DFT results

Within hybrid DFT (HSE06), Na2Mn(SeO4)2·2H2O (P2_1/c) is found to have a maximum magnitude of the atomic-sphere moment μ(Mn) of 4.28 μ_B.
Within DFT (r2SCAN), HfMn5Al7 (Imm2) is found to have a first-neighbor distance r(Mn–Mn) of 2.46 Å, a dNN(Mn–Al) of 2.49 Å and a dNN(Hf–Al) of 2.91 Å.